MgMoN2 in P63/mmc, (10-14) surface by r²SCAN -> surface energy σ 2.9 J/m^2